DFT results

compound; symmetry; system; expt.; theory; WF [eV]
LaSnBi(151) surface; #63; -; -; r2SCAN+rVV10; 3.7
Y3PbC(310) surface; #221; -; -; r2SCAN; 2.9
Ti4GeN3(10-10) surface; #194; -; -; r2SCAN; 3.1
TiCo7(11-20) surface; #187; -; -; r2SCAN; 4.3
Zr2CoGe2(20-1) surface; #12; -; -; r2SCAN; 3.4
inverse Heusler Fe2CoSi(210) surface; -; -; -; r2SCAN; 4.3
V2AlC MAX phase; P63/mmc; (10-10) surface; -; r2SCAN; 4.3
VPt8(301) surface; #139; -; -; r2SCAN; 5.5
Y3Au; Pnma; (301) surface; -; r2SCAN; 3.2
LiTiO2; I41/amd; (100) surface; -; r2SCAN; 2.1
Mn3P(110) surface; #82; -; -; r2SCAN; 3.9
Sc3Ni2Zn3; Cmcm; (130) surface, no spin; -; r2SCAN; 3.8
Au2ZrAl(012) surface; #59; -; -; r2SCAN; 4.5
YPt2Zn4(211) surface; #136; -; -; r2SCAN; 4.2
La2NiGa(10-1) surface; #11; no spin; -; r2SCAN+rVV10; 2.4
Heusler Co2MnSn(210) surface; -; -; -; PBEsol; 4.5
Mn2CoPb(110) surface; #44; -; -; r2SCAN; 4.0
Nd10In3Te3(10-10) surface; #189; -; -; r2SCAN; 3.6
Ta2GaC MAX phase(10-10) surface; -; -; -; r2SCAN; 4.0
NbMoO4(010) surface; #65; -; -; r2SCAN; 4.5
Mn2CoSn(010) surface; #44; -; -; r2SCAN; 4.4
Hf3Ni7(1-10) surface; #2; no spin; -; r2SCAN; 4.3
NaPd5Si2(103) surface; #71; -; -; r2SCAN; 4.5
PrSn2(131) surface; #65; -; -; r2SCAN+rVV10; 3.7
Nb3Al2(107) surface; #139; -; -; r2SCAN; 4.3
CaPtGe(100) surface; #198; -; -; r2SCAN; 3.6
Sc3HgN(210) surface; #221; -; -; r2SCAN; 3.0
La12Ni6Pb(100) surface; #204; no spin; -; r2SCAN; 2.8
CaPdBi(210) surface; #62; -; -; r2SCAN; 3.6
ScNb2O6; P42/mnm; (110) surface; -; r2SCAN; 4.4
ZrNb7(01-15) surface; #166; -; -; r2SCAN; 3.9
CuAl2-type dichromium boride(111) surface; -; no spin; Cr2B (phase not stated): work function = 2.58 eV (298 K); r2SCAN; 4.4